DFT results

Task: estimate the r²SCAN result for silicon dangling bond with two Si neighbors and one O neighbor, near the interface between Si(001) and SiO2 (1.2 Å into the Si from interface 1, total charge 0, reaction: Si• + NH3 → Si-NH2 + H) (remark: one path at one site in one model; the released atom ends up bonded, not free; an end point may not be fully relaxed; more than one step, with one saddle converged; the path dips below its end; only H's modes are counted, with one too many at the saddle; not checked against measurements).
Answer: ZPE correction to the forward barrier (H) 0.002 eV, ZPE correction to the forward barrier (D) 0.001 eV, change in reverse barrier height due to zero-point energy, H case 0.154 eV, ZPE(transition state) − ZPE(final state) for deuterium 0.109 eV, zero-point energy of the products minus that of the reactants, with hydrogen -0.152 eV and ZPE correction to ΔE_rxn with D in place of H -0.107 eV